DFT results

SevenNet-0 (machine-learned potential) predicts that a (111)-oriented surface of L12 LaPd3 (slab thickness = 12.2 Å) has a surface energy of 0.92 J/m².

PBE+D3(BJ) predicts that a neutral Ga vacancy (V_Ga) in In2GaAlN4 (Pm) (32-atom supercell, referenced to the pure elements) (remark: doubtful: it includes the strain energy of another functional's geometry) has a formation energy of 6.85 eV.

AM05 predicts that C15 CaPt2 (Fd-3m) has a density of states within about 0.4 eV of the Fermi level of 0.587 states/eV per atom.

HSE06 predicts that a (001)-oriented surface of gamma-LiAlO2 (slab thickness = 11.0 Å) has a computed band gap of 5.50 eV.

PBE+D3(BJ) predicts that a freestanding sheet of Mg2ZnCl6 (C2/m) (number of layers: 2) has an electron affinity of 3.19 eV.

PBE+D3(BJ) predicts that a freestanding sheet of SnSSe (P3m1) (1 monolayer) has a formation energy of -0.35 eV per atom.

PBEsol predicts that Sb substituting for Sn (site 8 of 10) in Sn5Ge (P1) (1 in 20) has a lattice constant a of 4.536 Å, a lattice constant b of 7.895 Å, a lattice constant c of 12.00 Å, a mean distance from the doped site to its 4 nearest neighbours of 2.878 Å and a change in volume per atom of 0.890 %.

HSEsol predicts that SnSi3 (R3m) has a computed band gap of 0.64 eV.

PBE gives Hf3Ti (Imm2) a mean distance from Ti to its 12 nearest neighbours of 3.104 Å.

PBE gives EuMnO2 (R-3m) (remark: not the ground state) a lattice constant a of 3.422 Å, a lattice constant c of 16.06 Å, a density of 7.309 g/cm³, a mean distance to the nearest neighbour of 2.351 Å and a shortest distance between two atoms of 2.313 Å.

LDA predicts that neutral Ag on the Cs site (Ag_Cs) (3-fold site) in Cs5AgSe3 (P31m) (27-atom supercell, referenced to the pure elements) (remark: doubtful: it includes the strain energy of another functional's geometry) has a formation energy of 2.70 eV.

PBE+D3(BJ) gives a freestanding sheet of CuInP2Se6 (P-31c) (1 monolayer) a formation energy of -0.11 eV per atom.

PBEsol gives a Nb-on-Mo substitution (Nb_Mo) in MoAg (P2_1/m) (site fraction 1/16) a substitution energy of -0.40 eV.

PBE+D3(BJ) gives a neutral Te vacancy (V_Te) in Al2TeSe (R3m) (calculated in a cell of 28 atoms) a computed widest gap near the Fermi level of 0.771 eV and a computed gap between filled and empty levels of 0.771 eV.

LDA gives Ga3AlN4 (Cm) a hole mass (harmonic mean over directions) of 0.564 m_e.

PBE+D3(BJ) predicts that a freestanding sheet of berndtite (SnS2) (P-3m1) (1 monolayer) has a formation energy of -0.48 eV per atom.

PBE predicts that a neutral Mg vacancy (V_Mg) (next to 3 S and 1 Se) in Mg4S2SeTe (P3m1) (calculated in a cell of 32 atoms) (remark: doubtful: the moment doesn't fit the electron count, so bands are partly filled on this k-mesh) has a net spin moment of the cell of 0.879 μB and a largest spin moment on one atom of 0.173 μB.

PBEsol predicts that neutral Pd on the Ti site (Pd_Ti) in TiPdSi2 (Pmn2_1) (32-atom supercell, referenced to the pure elements) has a formation energy of 1.27 eV.

PBE predicts that a (110)-oriented surface of half-Heusler YPtBi (slab thickness = 11.9 Å) has an ionization potential of 3.62 eV.

PBEsol gives InScCdO4 (R3m) a lattice constant a of 3.448 Å and a lattice constant c of 27.78 Å.

PBE predicts that a (110)-oriented surface of RhCoAl2 (P4/mmm) (slab thickness = 4.2 Å) has a surface energy of 2.07 J/m².

PBE+D3(BJ) predicts that a neutral Cl vacancy (V_Cl) in NbS2Cl2 (C2/m) (calculated in a cell of 30 atoms) has a net spin moment of the cell of 1 μB and a largest spin moment on one atom of 0.491 μB.

MACE-MPA-0 (machine-learned potential) gives a neutral O vacancy (V_O) (3-fold site) in m-HfO2 (24-atom simulation cell, O-rich chemical potentials) a formation energy of 6.19 eV.

LDA predicts that a (100)-oriented surface of argutite (GeO2) (slab thickness = 11.1 Å) has an ionization potential of 8.69 eV.